First-principles data

amorphous gallium zinc oxide with an atomic Ga:Zn ratio of 5:1, O atom (bonded to 2 Ga and 1 Zn; 2.93 Å from the defect) at two interstitial H from a split H2 (charge 0; as one H on metal and a hydroxyl; the metals nearest to either H are Ga at 1.6 Å, Ga at 2.4 Å, Ga at 2.5 Å, Zn at 2.8 Å and Ga at 3.0 Å) | r²SCAN (remark: not checked against measurements; a learned potential made the glass; with the core hole its sign may differ) | initial-state O 1s binding-energy shift (relative to its element's mean in the defect-free film): -0.14 eV | initial-state O 1s binding-energy shift (relative to the same atom without the defect): -0.13 eV
amorphous In-Ga-Zn oxide (In:Ga:Zn = 1:4:1), O atom (bonded to 1 In and 2 Ga; 2.58 Å from the defect) at interstitial H (charge -1; as a hydroxyl; nearest metals In at 2.4 Å, Ga at 2.5 Å, Ga at 2.7 Å, In at 2.8 Å and In at 2.8 Å) | r²SCAN (remark: not checked against measurements; a learned potential made the glass; metals trap two of the electrons, and in HSE06 such forms are almost never as stable as charge +1; includes a lasting rearrangement of the glass; without the cell's charged background, about 0.2 eV higher per unit of positive charge; with the core hole its sign may differ) | initial-state O 1s binding-energy shift (relative to its element's mean in the defect-free film): 0.00 eV | initial-state O 1s binding-energy shift (relative to the same atom without the defect): -0.38 eV
amorphous gallium zinc oxide with an atomic Ga:Zn ratio of 2:1, O atom (bonded to 2 Ga and 1 Zn; 2.60 Å from the defect) at interstitial H (charge -1; as a hydroxyl; nearest metals Ga at 2.4 Å, Ga at 2.6 Å, Ga at 2.9 Å, Zn at 3.0 Å and Ga at 3.1 Å) | r²SCAN (remark: not checked against measurements; a learned potential made the glass; metals trap two of the electrons; without the cell's charged background, about 0.2 eV higher per unit of positive charge; with the core hole its sign may differ) | initial-state O 1s binding-energy shift (relative to its element's mean in the defect-free film): -0.17 eV | initial-state O 1s binding-energy shift (relative to the same atom without the defect): -0.52 eV